DFT results

compound & symmetry & functional & result \\
\hline
Cs$_{3}$Pb$_{2}$Br$_{7}$ & I4/mmm, no. 139 & r2SCAN+rVV10 & m* of holes parallel to the (001) plane 0.22 mₑ \\
K$_{2}$SrOsO$_{6}$ & I4/m, no. 87 & r²SCAN & m* of holes parallel to the (001) plane 5.5 mₑ; hole effective mass along the c axis 2.7 mₑ \\